Simulation summary

Crystal & Symmetry & System & Method & Remark & Formation energy [eV] \\
\hline
ZrTi3C2S2 & P3m1 & neutral Zr vacancy, 32-atom cell, from the pure elements & r2SCAN+SOC & - & 4.4 \\
InGa$_3$As$_2$Sb$_2$ & #5 & neutral indium-site vacancy (V$_{In}$), supercell size: 32 atoms, reference: pure elements & DFT (PBEsol) & - & 2.3 \\
Ba$_2$Mg$_4$GaSn$_3$ & #115 & neutral magnesium-site vacancy (V$_{Mg}$) (site 3 of 3), supercell size: 30 atoms, reference: pure elements & SevenNet-0 (machine-learned potential) & doubtful: the cell's symmetry or starting geometry may have kept it from a lower structure & 0.3 \\
MgRhCu$_2$ & #123 & neutral copper-site vacancy (V$_{Cu}$), supercell size: 32 atoms, reference: pure elements & DFT (PBEsol) & - & 1.4 \\
Ti6AuAs2 & P31m & neutral Ti vacancy (11-fold site), 27-atom cell, from the pure elements & r2SCAN meta-GGA & doubtful: a label or description may not fit the structure that was computed & 1.6 \\
Mg$_7$Ga$_4$ & #187 & neutral gallium-site vacancy (V$_{Ga}$) (10-fold site), 33-atom simulation cell, Mg-rich chemical potentials & r2SCAN+SOC & doubtful: it includes the strain energy of another functional's geometry & 0.6 \\
MgZn3SeTe3 & Pmm2 & neutral Zn-on-Mg antisite, 32-atom cell, from the pure elements & HSE06 hybrid DFT & - & 1.0 \\
double perovskite LiLa$_2$ReO$_6$ & - & neutral lithium antisite on the lanthanum site (Li$_{La}$), supercell size: 40 atoms, reference: pure elements & MACE-MPA-0 (machine-learned potential) & - & 3.4 \\